[r2SCAN] Hf in P63/mmc, Ni migration by the interstitial mechanism: magnetic moment of Ni (in the lowest state) = 0 μB, relaxation volume (in the lowest state) = 15.8 Å³, shortest Ni-Hf distance (in the lowest state) = 2.35 Å